Simulation summary

We ran r²SCAN ΔSCF on r²SCAN+rVV10 geometries on a C atom (bonded to 2 H and 2 C) of intact adsorbed EtCOOH on (2×2)-O_hcp/Ru(0001) at θ_O = 0.25 (coverage 0.99 per nm²) (remark: not checked against measurements; the hole is probably overscreened in this small cell) and found that its core-level C 1s binding-energy shift (relative to C bonded to 2 H and 2 C in gaseous EtCOOH, after adding the adsorbate-free surface's work function) is -0.60 eV and its final-state (screening) part of the C 1s shift (relative to C bonded to 2 H and 2 C in gaseous EtCOOH, after adding the adsorbate-free surface's work function) is -1.60 eV.

When a C atom (in C12H15HfO; bonded to H, 2 C and Hf; one of 8 alike) of the adsorbed product of the step O-Hf(MeCp)2(OMe)* + H2O → O-Hf(MeCp)2(OH)* + MeOH (earlier: Hf(MeCp)2Me(OMe) binds at O-H and loses Me as CH4) on α-cristobalite SiO2(101) slab with single (Q3) silanols at a coverage of 4.9 nm⁻² (coverage 0.61 per nm²) is calculated with HSE06 ΔSCF on r²SCAN+rVV10 geometries (remark: not checked against measurements; the product may have lower forms), the core-level C 1s binding-energy shift (relative to C bonded to H, 2 C and Hf in gaseous Hf(MeCp)2Me(OMe), 1.42, 1.42 and 2.50 Å from its heavy neighbours) is 0.48 eV.

We ran HSE06 ΔSCF on r²SCAN+rVV10 geometries on a C atom (in C4H12NSi; bonded to 3 H and C; one of 2 alike) of the adsorbed product of the step Si-H* + SiH2(NEt2)2 → Si-SiH2(NEt2)* + HNEt2 on H/Si(100)-(2×1) (1 ML, one H per dimer atom) (coverage 0.85 per nm²) (remark: not checked against measurements; the product may have lower forms) and found that its core-level C 1s binding-energy shift (relative to C bonded to 3 H and C in gaseous SiH2(NEt2)2) is -0.77 eV.

We ran HSE06 ΔSCF on r²SCAN+rVV10 geometries on a C atom (in C2H6ClSi; bonded to 3 H and Si; one of 2 alike) of reacted SiMe2Cl2 (split into C2H6ClSi (on O) and Cl (with no bond to the surface)) on a-Al2O3 with OH coverage of 7.2 nm⁻² (coverage 0.90 per nm²) (remark: not checked against measurements; one small patch, and a learned potential made the glass; the surface is metastable, as it has a lower form; other products may be lower) and found that its core-level C 1s binding-energy shift (relative to C bonded to 3 H and Si in gaseous SiMe2Cl2) is -1.36 eV.

We ran HSE06 ΔSCF on r²SCAN+rVV10 geometries on a C atom (bonded to 3 H and N; one of 4 alike) of intact adsorbed Hf(NEtMe)4 on bare monoclinic-phase HfO2 (-111) substrate (coverage 0.76 per nm²) (remark: not checked against measurements) and found that its C 1s core-electron binding energy (CEBE) relative to that of C with 3 H and one N as bonded neighbors in the free TEMAH molecule is -0.68 eV.

We ran RPBE ΔSCF on r²SCAN+rVV10 geometries on a C atom (in C6H6Mo; bonded to H, 2 C and Mo; one of 6 alike) of reacted Mo(C6H6)2 (split into C6H6Mo (on Mo and O) and C6H6 (with no bond to the surface)) on O-covered Mo(110) (0.50 ML, threefold sites, 2×1) (coverage 0.89 per nm²) (remark: not checked against measurements; other products may be lower) and found that its core-level C 1s binding-energy shift (relative to C bonded to H, 2 C and Mo in gaseous Mo(C6H6)2, after adding the adsorbate-free surface's work function) is -0.36 eV.

When a C atom (bonded to 3 C) of intact adsorbed benzaldehyde on O-terminated TiN(111) (1 ML of O on the sites of the next N layer, with H on one third of the O atoms) (coverage 1.08 per nm²) is calculated with PBEsol ΔSCF on r²SCAN+rVV10 geometries (remark: not checked against measurements; an idealized termination; a bond of the surface opens), the core-level C 1s binding-energy shift (relative to C bonded to 3 C in gaseous benzaldehyde, after adding the adsorbate-free surface's work function) is -2.54 eV.

When a C atom (bonded to O and Ru, and to 3 W of the surface; one of 3 alike) of intact adsorbed tricarbonyl(2,3-dimethylbutadiene)ruthenium on clean W(110) surface (coverage 0.88 per nm²) is calculated with RPBE ΔSCF on r²SCAN+rVV10 geometries (remark: not checked against measurements; at best metastable, as a reacted form is lower), the C 1s XPS chemical shift vs. C bonded to O and Ru in the free Ru(dmbd)(CO)3 molecule, corrected by adding the bare surface's work function is -3.21 eV.